First-principles data

r2SCAN gives a Zn atom (bonded to 4 O; 2.84 Å from the defect) at interstitial H (charge -1; as a hydroxyl; nearest metals In at 2.5 Å, In at 2.5 Å, In at 2.8 Å, Zn at 2.8 Å and In at 3.0 Å) in a-InGaZnO$_{4}$ model prepared by cooling at 270 K/ps (remark: not checked against measurements; a learned potential made the glass; metals trap two of the electrons, and in HSE06 such forms are almost never as stable as charge +1; without the cell's charged background, about 0.2 eV higher per unit of positive charge; with the core hole its sign may differ) an initial-state Zn 1s core-level binding energy shift relative to the Zn average in the defect-free film of 0.20 eV and an initial-state zinc 1s core-electron binding energy minus that of the same atom without the defect of 0.20 eV.

r2SCAN predicts that a Zn atom (bonded to 4 O and 1 H; to 4 O without the defect; 1.91 Å from the defect) at interstitial H (charge -1; as H on metal; nearest metals In at 1.9 Å, Zn at 1.9 Å, Zn at 3.0 Å, In at 3.1 Å and In at 3.3 Å) in amorphous oxide with a metal composition of In:Ga:Zn = 5:1:6 (remark: not checked against measurements; a learned potential made the glass; usually not the lowest form at this charge; without the cell's charged background, about 0.2 eV higher per unit of positive charge; with the core hole its sign may differ) has an initial-state Zn 1s core-level binding energy shift relative to the Zn average in the defect-free film of -0.02 eV and an initial-state zinc 1s core-electron binding energy minus that of the same atom without the defect of 0.19 eV.